DFT (PBEsol) run on HgZn3Te4 (space group P-43m) finished: lowest zone-center optical phonon frequency (negative if imaginary) = 32.88 cm⁻¹, extraordinary minus ordinary refractive index = 0.000
DFT (r2SCAN) run on La₂In₂TeSe₃ (space group Pm) finished: lowest zone-center optical phonon frequency (negative if imaginary) = 32.32 cm⁻¹
DFT (PBEsol) run on Ag₂SnSTeSe (space group Cc) finished: average volume per atom = 27 A^3/atom
hybrid DFT (HSE06) run on NaCa2PO (space group P4/mmm) finished: calculated minimum vertical band gap = 1.816 eV
DD-RSH-CAM run on 8H-ZnS (space group P63mc), +0.8% biaxial strain in the (11-20) plane finished: calculated minimum vertical band gap = 3.971 eV; vs lab value: unstrained ZnS (8H, P63mc): band gap 3.83 eV
MACE-MPA-0 (machine-learned potential) run on Sn₆STe₅ (space group P-3m1), fixed Pb₆STe₅ cell (remark: without LO-TO splitting) finished: ω_max(Γ) = 174 cm⁻¹
DFT (PBEsol) run on RbCd5 (space group P6/mmm) finished: bulk resistivity × MFP, basal plane = 22.26 10⁻¹⁶ Ω m², out-of-plane (c-axis) ρλ product = 9.331 10⁻¹⁶ Ω m², Poisson's ratio νH in the Hill approximation = 0.319, longitudinal acoustic velocity (polycrystalline average) = 2.749 km/s, transverse sound velocity vt of the polycrystalline aggregate = 1.417 km/s, elastic-constant Debye temperature TD = 158.8 K
r2SCAN+rVV10+SOC run on 2H-WTe2 (space group P63/mmc) finished: average volume per atom = 26 A^3/atom